First-principles data

When a neutral Sc atom interacting with a second neutral Sc atom in vacuum (lowest electronic state found, relative to the separated-atom limit) is calculated with scalar-relativistic r2SCAN (remark: not checked against measurements), the interaction energy (1.8 Å apart) is 0.937 eV, the interaction energy (2 Å apart) is -0.422 eV and the interaction energy (2.2 Å apart) is -0.945 eV.

We ran DFT-PBEsol on interstitial F in diamond cubic Si (at the energy minimum of the migration path) (remark: the same calculation in r2SCAN missed its lab check) and found that its relaxation volume (charge -1, Fermi level at the valence band top) is 5.3 Å³ and its relaxation volume (charge -1, Fermi level at the conduction band bottom) is 8.3 Å³.

When the reaction Mo(N(CH3)2)4* → Mo(N(CH3)2)3* + N(CH3)2* on Mo(110) precovered with 24.0 B per nm² (in-plane cell area 1.75 nm²) is calculated with rev-vdW-DF2 (remark: the saddle has no imaginary mode on a rigid slab; the surface itself rearranges; the search may have missed a lower arrangement of the layer), the Mo-N distance in the transition state (breaking bond) is 2.82 Å, the net Bader charge on the adsorbate in the transition state is -0.19 e and the zero-point correction to the forward barrier is -0.05 eV.

We ran RPBE on In at the Σ9 (221)[1-10] symmetric tilt grain boundary in fcc Cu (one solute atom per 0.77 nm²) (remark: only its sign in r2SCAN was checked against measurements) and found that its Rice-Wang change in the work of separation per solute atom (negative if embrittling) (solute left where the cleavage finds it) is -0.71 eV.

When interstitial W diffusion in Nb4N3 (niobium nitride) (space group No. 139) is calculated with RPBE on r2SCAN geometries (remark: not checked against measurements; a lower path may be missing), the migration barrier (within the (001) plane) is 2.49 eV, the migration barrier (in all three dimensions) is 2.67 eV and the solution energy at the highest saddle (against bulk W) is 10.13 eV.

When the reaction O-H* + Ru(tmm)(CO)3 → O-Ru(CO)3(tmm·H)* (Ru(tmm)(CO)3 = tricarbonyl(trimethylenemethane)ruthenium) at a full inhibitor layer of acetic acid (bound by AcOH + OH* → C2H3O2* + H2O; 4.1 per nm²), less one molecule per cell, on a-TiO2 with a surface OH coverage of 4.1 per nm² (surface cell area 1.46 nm², p = 10 Pa) is calculated with transition-state theory on ωB97M-V//r2SCAN+rVV10 (remark: not checked against measurements; one patch of a glass that a learned potential made; with estimated vibrations), the Arrhenius activation energy of the reaction from the adsorbed state (250 °C) is 1.24 eV, the log10 of the rate constant of the reaction from the adsorbed state in s⁻¹ (250 °C) is 0.5, the log10 of the reverse rate constant in s⁻¹ (250 °C) is -2.0 and the log10 of the forward rate per site in s⁻¹, ignoring the reverse reaction (250 °C) is -6.0.

We ran DD-r2SCAN on a Ni-on-Ga substitution in β-Ga2O3 (Ga site, CN = 6 (O), d_avg = 2.00 Å, M = 1 μB (q = 0), 2 μB (q = -1)) (remark: the host also self-traps holes; such values missed their lab check) and found that its vertical emission energy if radiative (hole capture at charge -1) is 0.93 eV and its vertical photoionization energy (hole release from charge 0) is 3.28 eV.

When randomly placed C atoms on Si sites in CoSi2 (space group Fm-3m) (5.8 per 100 lattice sites, or 9% of the Si sites, atoms at rest, averaged over directions) is calculated with LDA + Kubo-Greenwood on PBEsol geometries (remark: not checked against measurements; many defects may have changed form on relaxing; not fully relaxed), the residual resistivity is 180 μΩ cm and the residual resistivity per defect concentration is 31 μΩ cm per % of sites.

We ran DFT-HSE06 on a Ga vacancy near the interface of Al2O3 on GaN(0001) (GaN side of interface 1, the Ga-face (0001) of GaN facing Al2O3, 0.8 Å in, 3 N and 1 O neighbours) (remark: one site in one model; this method missed its lab check) and found that its isotropic N-14 hyperfine coupling of the atom with the most spin (charge state -1) is 17.9 MHz.

We ran LC-ωPBE-D3(BJ)/SMD//B3LYP-D4 on the aqueous cleavage of the Ge-Si bond of Ge(SiH3)(OH)2-SiH3 (a cluster model of SiGe) by HF with HCl (3 further explicit waters, etchant at 1 mol/L, its parts already together, associative path) (remark: this method missed its lab check; ωB97M-V's barriers for Ge and SiGe are far above those from measured etch rates) and found that its Gibbs energy barrier at 25 °C (largest rise from the reactants or any minimum reached first) is 161.4 kJ/mol and its log10 of the Eyring rate per bond in s⁻¹ (25 °C, 1 mol/L of preassociated etchant) is -15.5.

We ran HSE06 on r2SCAN+rVV10 geometries on wurtzite GaN with 8.33% Sr and 8.33% Ti on the cation sublattice (fully relaxed, single Ga40Sr4Ti4N48 SQS) (remark: this method missed its lab check) and found that its computed band gap (counting any defect levels) is 2.78 eV.

When the (100) 180° domain wall in orthorhombic Pca21 HfO2 (no reversal of the tetragonal pattern, no shift of the polar layers, a strained -1.5% and b strained 0% in the plane normal to the polar axis) is calculated with HSE06 on r2SCAN+rVV10 geometries (remark: not checked against measurements), the wall energy is 219.6 mJ/m² and the barrier for the whole wall to move one step (with oxygen staying in its cation tetrahedron) is 105.8 mJ/m².